DFT results

H/Si(110), reaction GaCl3(g) + H* → GaCl2* + HCl(g) (exchange with a surface group; the two bonds swap partners) at a surface Si atom, 1.25 nm² cell; transition-state theory on rev-vdW-DF2//r2SCAN+rVV10 (remark: not checked against measurements; a higher saddle may lie on the way; other bonds change too); log10 of the reaction rate per free site in s⁻¹ from the gas at 1 Torr and 400 °C -4.3; log10 of the reaction rate per free site in s⁻¹ from the gas at 1 Torr and 600 °C -2.8; log10 of the reaction rate per free site in s⁻¹ from the gas at 1 Torr and 800 °C -1.8; log10 of the reaction rate per free site in s⁻¹ from the gas at 1 Torr and 1000 °C -1.0; log10 of the rate coefficient in s⁻¹ for crossing the barrier out of the adsorbed state at 400 °C 3.3; log10 of the rate coefficient in s⁻¹ for crossing the barrier out of the adsorbed state at 600 °C 5.6
CH3C(O)OOH + GeF3(SiH3) → CH3COOH + GeF3(OSiH3) (in water), undissociated molecules at 1 mol/L in pure water, no explicit solvent; LC-ωPBE-D3(BJ)/SMD//B3LYP-D4 (remark: checked against only a few measurements); reaction free energy at 25 °C -404.1 kJ/mol
amorphous InGaZnO4 (cooled at 270 K/ps), Zn atom (bonded to 4 O at 1.91 to 2.08 Å), defect-free, quenched sample 5; r2SCAN (remark: such values missed their lab check; a learned potential made the glass); electric quadrupole interaction constant C_Q(⁶⁷Zn) -17.5 MHz; EFG tensor asymmetry 0.84
the aqueous oxidation of the Si-H bond of Si(SiH3)3-H (a cluster model of silicon) by HO2⁻, 3 further explicit waters, etchant at 1 mol/L, multistep oxidation; ωB97M-V/SMD//B3LYP-D4 (remark: this method missed its lab check); electronic energy change on forming the reactant complex from the isolated reactants -34.1 kJ/mol; Eel(TS1, Si-O formation) − Eel(separated reactants) -25.4 kJ/mol; adduct-intermediate electronic energy measured from the reactants at infinite separation -36.4 kJ/mol; ΔE_elec of the product complex vs. separated reactants -459.6 kJ/mol
OH-terminated amorphous HfO2 (6.7 OH nm⁻²), C atom (bonded to 2 H, C and I) of intact adsorbed EtI, coverage 0.84 per nm²; PBEsol ΔSCF on r2SCAN+rVV10 geometries (remark: its lab check passed, but had no case like this; one small patch, and a learned potential made the glass); C 1s core ionization energy (relative to the vacuum level of the surface with no adsorbate, calibrated using one experimental peak) 290.24 eV
alpha-quartz SiO2, nitrogen–phosphorus defect pair (N_{O}–P_{Si}), charge -1, spin 1/2, about C1 symmetry; r2SCAN on HSE06 geometries (remark: this charge is never the stable one); total net spin on nitrogen atoms 0.04 electrons; total net spin on oxygen atoms 0.45 electrons; total net spin on phosphorus atoms 0.49 electrons; total net spin on silicon atoms 0.02 electrons
clean Ru(0001), C atom (in C9H9O3Ru; bonded to 3 C and Ru) of the adsorbed product of the step Ru(dmbd)(CO)3 → C9H9O3Ru* + H* (Ru(dmbd)(CO)3 dissociates at a C-H bond of one of the diene's methyls; dmbd = 2,3-dimethylbutadiene), coverage 0.99 per nm²; PBEsol ΔSCF on r2SCAN+rVV10 geometries (remark: its lab check passed, but had no case like this; the product may have lower forms); C 1s core-level binding energy (CLBE, Fermi-level reference, aligned to one measured peak) 285.44 eV
perovskite SrTiO3 with 1 La for Sr and 1 Al for Ti in 4 formula units, lowest arrangement found, (110) film at -2% biaxial strain, space group Pm; LDA (remark: not checked against measurements; for one orientation of the dopants); theoretical band-gap energy 1.91 eV
alpha-Al2O3 [R-3c], selenium incorporated on the oxygen sublattice (Se_{O}), neutral, 1e20 defects/cm³; r2SCAN + T-matrix and Boltzmann transport (remark: this method missed its lab check); mean phonon-defect scattering rate at 2 THz (force-constant perturbation only) 0.76 ns⁻¹; mean phonon-defect scattering rate at 3 THz (force-constant perturbation only) 4.5 ns⁻¹; mean phonon-defect scattering rate at 4 THz (force-constant perturbation only) 19 ns⁻¹; mean phonon-defect scattering rate at 6 THz (force-constant perturbation only) 210 ns⁻¹; mean phonon-defect scattering rate at 8 THz (force-constant perturbation only) 180 ns⁻¹; mean phonon-defect scattering rate at 12 THz (force-constant perturbation only) 200 ns⁻¹
β-Si3N4, titanium incorporated on the silicon sublattice (Ti_{Si}), charge -1, spin 1/2, about Cs symmetry, nucleus: N with 2 Si at 1.67 Å and 1 Ti at 1.94 Å, 1.94 Å from the atom with the most spin; r2SCAN on HSE06 geometries; ¹⁴N quadrupole coupling constant e²qQ/h 1.25 MHz; net unpaired spin inside the atomic Voronoi polyhedron 0.011 electrons
gas-phase reaction SiF4 + H2S → SiF3(SH) + HF; transition-state theory on ωB97M(2)//PBE0-D3(BJ) (remark: not checked against measurements; the barrier from the reactants' complex may be much higher); log10 k_eff (s⁻¹) per molecule at 100 Pa co-reactant pressure and 200 °C -16.3; log10 k_eff (s⁻¹) per molecule at 100 Pa co-reactant pressure and 300 °C -12.9; log10 k_eff (s⁻¹) per molecule at 100 Pa co-reactant pressure and 400 °C -10.5
(0001)-oriented wurtzite-phase ZnO, surface-hydroxylated to 5.6 bridging OH groups/nm², surface Zn atom (bonded to 3 O, and to N of the adsorbate; 1.2 Å below the adsorbate-free surface's top heavy atom) beside the adsorbed product of the step O-H* + Sn(NMe2)4 → O-Sn(NMe2)3* + HNMe2, coverage 0.92 per nm²; HSE06 ΔSCF on r2SCAN+rVV10 geometries (remark: its lab check passed, but had no case like this; the slab has an unscreened polarization field; the slab's own field lowers the top's lines by roughly 0.2 eV against the substrate's; its calibration, in a metal, may not carry over; the product may have lower forms); Zn 2p3/2 core ionization energy (relative to the vacuum level of the surface with no adsorbate, calibrated using one experimental peak) 1024.29 eV
Nb2O5 glass, one Ar atom, at one cell's lowest site, centred 2.89 Å from the nearest atom of the undisturbed glass, closest contact Ar to O 2.95 Å; rev-vdW-DF2 on r2SCAN+rVV10 geometries (remark: not checked against measurements; a learned potential made the glass); E_sol (vs. free gas, < 0 if bound) -0.10 eV
gaseous PtBr(CO), name: bromo(carbonyl)platinum; binary-encounter-Bethe (BEB) theory on Hartree-Fock orbitals with an ωB97M-V threshold (remark: not checked against measurements; Hartree-Fock's electronic state may differ from DFT's); total electron-impact ionization cross section at 10 eV 0.119 Å²; total electron-impact ionization cross section at 12 eV 0.859 Å²; total electron-impact ionization cross section at 15 eV 2.50 Å²; total electron-impact ionization cross section at 20 eV 5.11 Å²; total electron-impact ionization cross section at 30 eV 8.73 Å²; total electron-impact ionization cross section at 50 eV 11.6 Å²
SiH2 adsorption complex on an isolated two-dimensional MoS2 single layer, coverage 0.72 per nm², intact; HSE06-D3//r2SCAN+rVV10 (remark: not checked against measurements); adsorption energy, negative when adsorption is favourable -1.36 eV
Sb replacing Si at the (110) twin boundary in NiSi with the MnP structure, one solute atom per 0.68 nm²; RPBE (remark: not checked against measurements; the fracture surfaces are metastable); ΔW_sep per solute atom (Rice-Wang), solute at the most stable site of either fracture surface, negative for embrittlement -1.92 eV
an N vacancy near the interface of pseudomorphic Al0.25Ga0.75N on GaN(0001), 1.6 Å into the GaN from interface 1, the Ga face, (0001), of GaN against Al0.25Ga0.75N, at a site bonded to 4 Ga; r2SCAN (remark: one site in one model; the same calculation in HSE06 missed its lab check); effective correlation energy U for defect charge q = +2 -0.03 eV; effective correlation energy U for defect charge q = +1 2.53 eV; effective correlation energy U for defect charge q = 0 0.16 eV
wurtzite-type AlN with Sc substituting 50% of the cations in c-axis-oriented columns, stress-free, Al24Sc24N48 cell; r2SCAN+rVV10; ε⊥^S (static, E ⊥ c) 10.21; static dielectric constant parallel to c at constant strain, ε∥^S 16.32
CH3COOH adsorbed on clean RuAl(110), coverage 1.00 per nm², intact; r2SCAN+rVV10 (remark: this method missed its lab check); adsorption energy, negative when adsorption is favourable -1.07 eV
clean Mo(110), tricarbonyl(cycloheptatriene)molybdenum adsorbed on a full inhibitor layer of pyridine (bound by pyridine → C5H4N* + ½ H2; 4.6 per nm²), 1.54 nm² cell; r2SCAN+rVV10 (remark: not checked against measurements); non-dissociative adsorption energy (negative if bound) -0.63 eV
isolated S⁰–Ni⁰ atom pair, lowest electronic state found; scalar-relativistic r2SCAN; energy of the next electron configuration found above the lowest at 1.8 Å separation 0.65 eV
indium zinc oxide (amorphous, 1 In per 3 Zn), Zn atom (bonded to 4 O; 3.38 Å from the defect) at an O vacancy (charge +2; the missing O was bonded to 2 In and 2 Zn; nearest metals Zn at 1.8 Å, Zn at 2.4 Å, In at 2.6 Å, Zn at 2.6 Å and In at 2.7 Å); r2SCAN (remark: not checked against measurements; a learned potential made the glass; without the cell's charged background, about 0.2 eV higher per unit of positive charge; with the core hole its sign may differ); initial-state zinc 1s core-electron binding energy minus its mean value in the film without defects -0.25 eV; change in the atom's initial-state Zn 1s binding energy on introducing the defect -0.05 eV
stack of Al2O3 on In0.5Ga0.5As(110), interface 1, the upper (110) face of In0.5Ga0.5As against Al2O3; TASK (remark: one small model of the interface; the alloy is an ordered stand-in; the same calculation in HSE06 missed its lab check); valence-band offset between In0.5Ga0.5As and amorphous Al2O3, positive when the In0.5Ga0.5As VBM is higher 3.78 eV; ΔEC = EC(a-Al2O3) − EC(In0.5Ga0.5As) 1.51 eV
bare Mo(110) versus hydroxylated monoclinic ZrO2(-111), with 4.5 bridging OH per nm², initial uptake of MoO2Cl2 after the inhibitor butylphosphonic acid (100 Pa; a layer with a one-molecule gap in each cell wherever it stays), precursor at 10 Pa; transition-state theory on optB88-vdW//r2SCAN+rVV10 (no better than guessing on published processes) (remark: r2SCAN+rVV10 missed its lab check on sticking probabilities; first steps on ideal surfaces, not a film's selectivity; this approach missed its lab check on selectivity; uptake on ZrO2 is rough); lg of the substrate-to-substrate uptake rate ratio, Mo(110) divided by ZrO2, T = 250 °C -2.8